Task: estimate the HSE06 result for tungsten replacing germanium (W_Ge) in ordered Ge₀.₂₅Si₀.₇₅ (P4̄m2, tetragonal) (chemically ordered alloy).
Answer: distance from the W atom to its nearest neighbour, Si (charge -1) 2.40 Å and displacement of the W atom from the lattice site (charge -1) 0.04 Å

Q: What does DD-RSH-CAM give for a tungsten interstitial (Wᵢ) in diamond cubic Si (Fd3̄m, cubic)?
A: The distance from the W atom to its nearest neighbour, Si (charge +1) is 2.41 Å and the distance from the W atom to its nearest neighbour, Si (charge 0) is 2.41 Å.